AMSET without the carriers' screening of phonons (r2SCAN's bands fitted to HSE06's, with spin-orbit coupling) gives chalcopyrite lithium gallium telluride a μ_n at 600 K from AMSET of 14 cm2/V·s, an AMSET-calculated power factor (PF) at 600 K, maximised over electron concentration of 15.3 μW/(cm K²), a S (AMSET, n_e = 10¹⁹ cm⁻³, T = 600 K) of -466 μV/K, a zT_max (n-type, 600 K, assumed κ_lat) of 0.66, an electron drift mobility along the second-best axis at T = 600 K from AMSET of 16 cm2/V·s and an intrinsic electron–polar-phonon scattering rate at 600 K of 129.7 per ps.
AMSET without the carriers' screening of phonons (r2SCAN's bands fitted to HSE06's, with spin-orbit coupling) predicts that Mg4ZnSe5 (space group I-4) (temperature: 600, bands: hse06, carriers: electrons, doping: 19) has a μ_n at 600 K from AMSET of 68 cm2/V·s, an electron drift mobility along the second-best axis at T = 600 K from AMSET of 67 cm2/V·s, a polar optical phonon (POP) fraction of intrinsic electron scattering at 600 K of 96 %, an intrinsic electron–polar-phonon scattering rate at 600 K of 118.6 per ps, an AMSET carrier mobility at an n-type doping level of 10¹⁹ cm⁻³ and T = 600 K of 51 cm2/V·s and a σ (AMSET, n_e = 10¹⁹ cm⁻³, T = 600 K) of 82 S/cm.
AMSET, without screening, in r2SCAN with spin-orbit coupling predicts that K2ThS3 (space group C2/m) (temperature: 600, carriers: electrons, doping: 19) has a μ_n at 600 K from AMSET of 2 cm2/V·s, a S (AMSET, n_e = 10¹⁹ cm⁻³, T = 600 K) of -456 μV/K and an AMSET-calculated power factor (PF) at 600 K, maximised over electron concentration of 2.9 μW/(cm K²).
AMSET without the carriers' screening of phonons (r2SCAN's bands fitted to HSE06's, with spin-orbit coupling) gives Cu2GaAlS4 (space group I-4) a μ_n at 600 K from AMSET of 122 cm2/V·s, an AMSET-calculated power factor (PF) at 600 K, maximised over electron concentration of 5.7 μW/(cm K²), a S (AMSET, n_e = 10¹⁹ cm⁻³, T = 600 K) of -206 μV/K, a zT_max (n-type, 600 K, assumed κ_lat) of 0.28, an electron drift mobility along the second-best axis at T = 600 K from AMSET of 121 cm2/V·s and an intrinsic electron–polar-phonon scattering rate at 600 K of 51.9 per ps.